PBEsol on HSE06 geometries gives O on As's site next to Si on Ga's site in zinc-blende GaAs (space group F-43m) (charge +1, spin 1/2, about C1 symmetry, nucleus: Ga with 4 As at 2.45 to 2.46 Å, 4.08 Å from the atom with the most spin) (remark: this charge is never the stable one) a ∫(ρ↑ − ρ↓) dV over the atom's Voronoi cell of 0.022 electrons. r2SCAN on HSE06 geometries gives an Au-for-Si substitution in 4H-silicon carbide (4H polytype, charge -1, spin 1, on the hexagonal site of Si, about Cs symmetry, nucleus: Si with 4 C at 1.82 to 1.89 Å, 3.16 Å from the atom with the most spin) (remark: the ground state is unsure) a ∫(ρ↑ − ρ↓) dV over the atom's Voronoi cell of 0.001 electrons. DD-PBE0 on HSE06 geometries gives Y on Zr's site next to Y on Zr's site in HfZrO4 (space group Pc) (polar orthorhombic phase, Hf and Zr in alternate (001) planes, charge -1, spin 1/2, about C1 symmetry, nucleus: Y with 7 O at 2.16 to 2.35 Å, part of the defect, 4.43 Å from the atom with the most spin) (remark: this charge is never the stable one) a ∫(ρ↑ − ρ↓) dV over the atom's Voronoi cell of 0.000 electrons. r2SCAN on HSE06 geometries gives a Nb–H defect pair (Nb_Hf–Hᵢ) in monoclinic hafnia (charge -1, spin 1/2, about C1 symmetry, nucleus: Hf with 7 O at 2.01 to 2.27 Å, 3.9 Å from the atom with the most spin) a ∫(ρ↑ − ρ↓) dV over the atom's Voronoi cell of 0.006 electrons. PBEsol on HSE06 geometries predicts that a Sc–Sc defect pair (Sc_Zr–Sc_Zr) in monoclinic zirconium dioxide (charge -1, spin 1/2, about C1 symmetry, nucleus: Sc with 7 O at 2.06 to 2.35 Å, part of the defect, 2.19 Å from the atom with the most spin) (remark: this charge is never the stable one) has a ∫(ρ↑ − ρ↓) dV over the atom's Voronoi cell of -0.009 electrons. PBEsol on HSE06 geometries predicts that Au on Si's site next to interstitial Fe in diamond cubic Si (space group Fd-3m) (charge 0, spin 3/2, about Cs symmetry, nucleus: Si with 4 Si at 2.34 to 2.35 Å, 4.74 Å from the atom with the most spin, mean of 2 alike) (remark: another electronic state than HSE06's; not a gapped ground state in this method) has a ∫(ρ↑ − ρ↓) dV over the atom's Voronoi cell of 0.029 electrons. PBEsol on HSE06 geometries predicts that a Pb-for-Si substitution in β-silicon nitride (space group P6₃/m, No. 176) (charge -1, spin 1/2, about Cs symmetry, nucleus: Si with 4 N at 1.66 to 1.77 Å, 3.08 Å from the atom with the most spin, mean of 2 alike) (remark: this charge is never the stable one) has a ∫(ρ↑ − ρ↓) dV over the atom's Voronoi cell of 0.009 electrons. r2SCAN on HSE06 geometries gives a Hg-for-Si substitution in zinc-blende GeSi (an ordered alloy, charge -1, spin 1/2, about Cs symmetry, nucleus: Hg with 4 Ge at 2.50 to 2.63 Å, part of the defect, 2.63 Å from the atom with the most spin) (remark: sensitive to the k-mesh) a ∫(ρ↑ − ρ↓) dV over the atom's Voronoi cell of 0.109 electrons. r2SCAN on HSE06 geometries predicts that a Hf-for-Ga substitution in gallium phosphide (charge 0, spin 1/2, about D2 symmetry, nucleus: Ga with 4 P at 2.35 to 2.37 Å, 3.92 Å from the atom with the most spin, mean of 4 alike) has a ∫(ρ↑ − ρ↓) dV over the atom's Voronoi cell of 0.024 electrons. DD-PBE0 on HSE06 geometries gives Hf on La's site next to interstitial O in hexagonal La2O3 (space group P-3m1) (charge +2, spin 1/2, about C1 symmetry, nucleus: La with 7 O at 2.32 to 2.73 Å, 2.65 Å from the atom with the most spin) a ∫(ρ↑ − ρ↓) dV over the atom's Voronoi cell of 0.009 electrons. DD-PBE0 on HSE06 geometries predicts that Ta on Ga's site in wurtzite GaN (space group P63mc) (charge +1, spin 1/2, about Cs symmetry, nucleus: Ta with 4 N at 1.98 to 2.05 Å, part of the defect and with the most spin) has a ∫(ρ↑ − ρ↓) dV over the atom's Voronoi cell of 0.673 electrons. r2SCAN on HSE06 geometries gives a vacancy of O next to interstitial H in ZrSiO4 (space group I41/amd) (charge 0, spin 1/2, about Cs symmetry, nucleus: O with 1 Si at 1.62 Å and 2 Zr at 2.12 to 2.25 Å, 4.42 Å from the atom with the most spin, mean of 2 alike) (remark: this charge is never the stable one) a ∫(ρ↑ − ρ↓) dV over the atom's Voronoi cell of 0.012 electrons.